Task: estimate the r²SCAN+D3(BJ)-ATM result for In substituting for Zn in ZnTiNb2O8 (P2) (1 in 4).
Answer: net spin magnetic moment per cell 1 μB and maximum spin magnetic moment on a single atom 0.146 μB

Q: What does GGA-PBEsol give for Si_B in B2Li2S5 (No. 63) (1 of 8 replaced)?
A: The net spin magnetic moment per cell is 1 μB and the maximum spin magnetic moment on a single atom is 0.246 μB.

Q: What does r²SCAN give for Cd_Ga (site 2 of 3) in Al3AsGa3Sb5 (No. 156) (1 of 12 replaced) (remark: doubtful: the moment doesn't fit the electron count, so bands are partly filled on this k-mesh)?
A: The net spin magnetic moment per cell is 0.557 μB and the maximum spin magnetic moment on a single atom is 0.067 μB.

Task: estimate the GGA-PBEsol result for Cd_Nb in monoclinic aluminum orthoniobate (No. 12) (1 of 6 replaced).
Answer: net spin magnetic moment per cell 1 μB and maximum spin magnetic moment on a single atom 0.915 μB

Q: What does PBEsol+SOC give for Mo_Si in diamond cubic elemental silicon (No. 227) (1 of 54 replaced)?
A: The net spin magnetic moment per cell is 1.985 μB, the maximum spin magnetic moment on a single atom is 1.412 μB and the largest magnitude of the atomic orbital moment μ_L is 0.002 μB.

Q: What does v2-sregTM give for Pb_Tl in Cl6HgPdTl2 (No. 12) (1 of 6 replaced)?
A: The net spin magnetic moment per cell is 0.999 μB and the maximum spin magnetic moment on a single atom is 0.300 μB.

Task: estimate the GGA-PBEsol result for Si_Ga in GaI4Na3 (No. 139) (1 of 4 replaced) (remark: doubtful).
Answer: net spin magnetic moment per cell 0.333 μB and maximum spin magnetic moment on a single atom 0.155 μB

Q: What does GGA-PBEsol give for a neutral Mg vacancy (site 3 of 3) in Mg5Ni3O8 (R-3m) (32-atom cell)?
A: The net spin magnetic moment per cell is 10 μB and the maximum spin magnetic moment on a single atom is 1.515 μB.

Task: estimate the rev-vdW-DF2 result for Cl_S in ordered W0.25Mo0.75S0.5Se1.5 (No. 187) (1 of 6 replaced) (remark: doubtful).
Answer: net spin magnetic moment per cell 0.357 μB and maximum spin magnetic moment on a single atom 0.076 μB

Q: What does GGA-PBEsol give for Hg substituting for B in CuBC4N4 (P-43m) (1 in 4)?
A: The net spin magnetic moment per cell is 1 μB and the maximum spin magnetic moment on a single atom is 0.186 μB.

Q: What does r²SCAN+D3(BJ)-ATM give for As_S (6-fold site) in Mg2RaS3 (No. 71) (1 of 27 replaced)?
A: The net spin magnetic moment per cell is 1 μB and the maximum spin magnetic moment on a single atom is 0.438 μB.

Task: estimate the r²SCAN result for Ru_Bi in Bi2O9Si3 (No. 176) (1 of 4 replaced).
Answer: net spin magnetic moment per cell 1 μB and maximum spin magnetic moment on a single atom 0.663 μB

Task: estimate the r²SCAN+D3(BJ)-ATM result for C substituting for N in InAl2NP2 (I-4m2) (1 in 5).
Answer: net spin magnetic moment per cell 1 μB and maximum spin magnetic moment on a single atom 0.530 μB

Task: estimate the PBEsol+U result for Sb substituting for Bi in Bi2MnNiO6 (P21/c) (1 in 8).
Answer: net spin magnetic moment per cell 20 μB and maximum spin magnetic moment on a single atom 3.194 μB

Task: estimate the r²SCAN+rVV10 result for Te substituting for V in zircon-type LuVO4 (I41/amd) (1 in 8).
Answer: net spin magnetic moment per cell 1 μB and maximum spin magnetic moment on a single atom 0.161 μB

Task: estimate the PBEsol+D3(BJ) result for neutral Vac_As in AsCaN (No. 11) (48-atom host supercell) (remark: doubtful: the moment doesn't fit the electron count, so bands are partly filled on this k-mesh).
Answer: net spin magnetic moment per cell 0.665 μB and maximum spin magnetic moment on a single atom 0.156 μB

Q: What does HSE give for Cd_Mg in MgMn2Rh3 (No. 123) (1 of 4 replaced) (remark: doubtful)?
A: The net spin magnetic moment per cell is 37.6 μB.

Task: estimate the PBEsol+SOC result for K_Ba in BaF6Os (No. 166) (1 of 4 replaced) (remark: doubtful: the moment doesn't fit the electron count, so bands are partly filled on this k-mesh).
Answer: net spin magnetic moment per cell 7.483 μB, maximum spin magnetic moment on a single atom 1.463 μB and largest magnitude of the atomic orbital moment μ_L 0.303 μB

Q: What does r²SCAN+D3(BJ)-ATM give for neutral Vac_I (site 2 of 2) in silver monoiodide (AgI) (No. 186) (32-atom host supercell) (remark: doubtful: the moment doesn't fit the electron count, so bands are partly filled on this k-mesh)?
A: The net spin magnetic moment per cell is 0.778 μB and the maximum spin magnetic moment on a single atom is 0.083 μB.

Q: What does r²SCAN give for neutral Vac_N (site 5 of 6) in CdK2N12 (No. 12) (45-atom host supercell)?
A: The net spin magnetic moment per cell is 1 μB and the maximum spin magnetic moment on a single atom is 0.166 μB.

Q: What does r²SCAN+D3(BJ) give for Cl_Te in ordered MoSe1.5Te0.5 (No. 187) (1 of 6 replaced) (remark: doubtful)?
A: The net spin magnetic moment per cell is 0.251 μB and the maximum spin magnetic moment on a single atom is 0.057 μB.

Q: What does r²SCAN give for Rh_Cu in stannite CZGeS (No. 121) (1 of 8 replaced)?
A: The net spin magnetic moment per cell is 2.002 μB and the maximum spin magnetic moment on a single atom is 1.178 μB.

Task: estimate the GGA-PBEsol result for Cd_Mn in quadruple perovskite Al4Mn3O12Y (1 of 6 replaced) (remark: not the ground state; doubtful).
Answer: net spin magnetic moment per cell 19 μB

Q: What does GGA-PBEsol give for Ag_Mo in MgMoN2 (No. 194) (1 of 8 replaced) (remark: doubtful: the moment doesn't fit the electron count, so bands are partly filled on this k-mesh)?
A: The net spin magnetic moment per cell is 1.749 μB and the maximum spin magnetic moment on a single atom is 0.301 μB.